Computed values

At the DFT (PBEsol) level, ScGa2Al2N5 (Cm) (remark: doubtful: it includes the strain energy of another functional's geometry) shows an energy difference ΔE with respect to the C2/m ordered configuration of -3.571 meV per atom.

At the SevenNet-l3i5 (machine-learned potential) level, MgZnO2 (R-3m) shows an energy difference ΔE with respect to the C2/m ordered configuration of 2.275 meV per atom.

According to WC, LaYN2 (P-1) has an energy difference ΔE with respect to the C2/m ordered configuration of 5.957 meV per atom.

According to PET-OMAD-S (machine-learned potential), HfWN2 (P-3m1) has an energy difference ΔE with respect to the C2/m ordered configuration of 54.82 meV per atom.

According to MACE-MPA-0 (machine-learned potential), Li2TaNbO6 (C2/c) has an energy difference ΔE with respect to the C2/m ordered configuration of -0.338 meV per atom.

According to HSE03, Y2Sc2InN5 (P1) (P1 ordering, 53% unlike pairs) (remark: doubtful: it includes the strain energy of another functional's geometry) has an energy difference ΔE with respect to the C2/m ordered configuration of -0.298 meV per atom.

According to PET-OMat-S (machine-learned potential), ordered PbS0.5Se0.5 (C2/m) has an energy difference ΔE with respect to the C2/m ordered configuration of -1.916 meV per atom.

According to PBE+D3(BJ), Na2ZnSnO4 (P-1) (remark: doubtful: it includes the strain energy of another functional's geometry) has an energy difference ΔE with respect to the C2/m ordered configuration of -2.691 meV per atom.

At the LAK level, ordered KCl0.5Br0.5 (Cm) (remark: doubtful: it includes the strain energy of another functional's geometry) shows an energy difference ΔE with respect to the C2/m ordered configuration of -0.948 meV per atom.

At the DFT-LDA level, YScN2 (Cm) (remark: doubtful: it includes the strain energy of another functional's geometry) shows an energy difference ΔE with respect to the C2/m ordered configuration of -5.268 meV per atom.

According to DFT (PBE), Ti2CrN3 (Immm) (remark: doubtful: it includes the strain energy of another functional's geometry) has an energy difference ΔE with respect to the C2/m ordered configuration of -19.37 meV per atom.

At the TPSS level, ordered Hf0.5Ti0.5N (C2/m) (R-3m ordering) (remark: doubtful: it includes the strain energy of another functional's geometry) shows an energy difference ΔE with respect to the C2/m ordered configuration of -0.876 meV per atom.

At the WC level, ordered Sc0.5In0.5N (C2) (remark: doubtful: it includes the strain energy of another functional's geometry) shows an energy difference ΔE with respect to the C2/m ordered configuration of 1.396 meV per atom.

At the PBE+D3(BJ) level, CsRbLu2Se4 (P1) (remark: doubtful: it includes the strain energy of another functional's geometry) shows an energy difference ΔE with respect to the C2/m ordered configuration of 0.165 meV per atom.

At the SevenNet-0 (machine-learned potential) level, Pb2STe (C2) shows an energy difference ΔE with respect to the C2/m ordered configuration of 0.602 meV per atom.

At the DFT (PBE) level, SnIn (P4/mmm) (remark: doubtful: it includes the strain energy of another functional's geometry) shows an energy difference ΔE with respect to the C2/m ordered configuration of 5.704 meV per atom.

According to PET-OMAD-S (machine-learned potential), Pb4S3Te (Cm) (P1 order with 46% unlike pairs) has an energy difference ΔE with respect to the C2/m ordered configuration of 14.43 meV per atom.

At the LAK level, ordered Sn0.5Ge0.5Te (Cm) (remark: doubtful: it includes the strain energy of another functional's geometry) shows an energy difference ΔE with respect to the C2/m ordered configuration of -49.38 meV per atom.

At the HSE06 hybrid DFT level, Pb3Se2Te (C2/m) (Immm ordering) (remark: doubtful: it includes the strain energy of another functional's geometry) shows an energy difference ΔE with respect to the C2/m ordered configuration of 5.665 meV per atom.

According to GFN1-xTB (tight binding), Ti2CN (C2/m) (R-3m ordering) has an energy difference ΔE with respect to the C2/m ordered configuration of 1.906 meV per atom.

At the HSE06 hybrid DFT level, Na2CaZrO4 (P1) (remark: doubtful: it includes the strain energy of another functional's geometry) shows an energy difference ΔE with respect to the C2/m ordered configuration of 9.007 meV per atom.

At the r2SCAN meta-GGA level, ordered Cd0.75Zn0.25O (P-1) (Cm ordering) (remark: doubtful: it includes the strain energy of another functional's geometry) shows an energy difference ΔE with respect to the C2/m ordered configuration of 0.001 meV per atom.

According to PET-OMat-S (machine-learned potential), ordered Sn0.5Ge0.5Se2 (C2) (remark: doubtful: it includes the strain energy of another functional's geometry) has an energy difference ΔE with respect to the C2/m ordered configuration of 1.519 meV per atom.

According to PBE0+D3(BJ)-ATM, YSc2In2N5 (P1) (remark: doubtful: it includes the strain energy of another functional's geometry) has an energy difference ΔE with respect to the C2/m ordered configuration of 6.906 meV per atom.